1. Fe2PdBr6Cl2 [P-3]: r2SCAN+U+rVV10 EFG tensor eigenvalue Vzz for Fe -4.15 ×10²¹ V/m², iron electric field gradient (EFG) asymmetry parameter 0.00, EFG tensor eigenvalue Vzz for Br 30.4 ×10²¹ V/m², bromine electric field gradient (EFG) asymmetry parameter 0.75, Br quadrupolar coupling constant CQ (absolute value) 227 MHz, highest nuclear quadrupole resonance frequency of bromine 124 MHz
2. Cr2YLiO8 [I-4m2, No. 119]: DFT (r2SCAN) EFG tensor eigenvalue Vzz for Li 0.073 ×10²¹ V/m², lithium electric field gradient (EFG) asymmetry parameter 0.00, Li quadrupolar coupling constant CQ (absolute value) 0.071 MHz, highest nuclear quadrupole resonance frequency of lithium 0.035 MHz, EFG tensor eigenvalue Vzz for Y 3.85 ×10²¹ V/m², yttrium electric field gradient (EFG) asymmetry parameter 0.00
3. MnKSbSe3 [P2_1/m, No. 11]: r2SCAN+rVV10 EFG tensor eigenvalue Vzz for K -0.65 ×10²¹ V/m², potassium electric field gradient (EFG) asymmetry parameter 0.18, K quadrupolar coupling constant CQ (absolute value) 0.941 MHz, highest nuclear quadrupole resonance frequency of potassium 0.473 MHz, EFG tensor eigenvalue Vzz for Mn -0.72 ×10²¹ V/m², manganese electric field gradient (EFG) asymmetry parameter 0.64
4. C6H4AgNO2 [P2_1/c, No. 14]: r2SCAN+rVV10 EFG tensor eigenvalue Vzz for Ag -15.7 ×10²¹ V/m², silver electric field gradient (EFG) asymmetry parameter 0.84, EFG tensor eigenvalue Vzz for N -6.42 ×10²¹ V/m², nitrogen electric field gradient (EFG) asymmetry parameter 0.24, N quadrupolar coupling constant CQ (absolute value) 3.17 MHz, highest nuclear quadrupole resonance frequency of nitrogen 2.57 MHz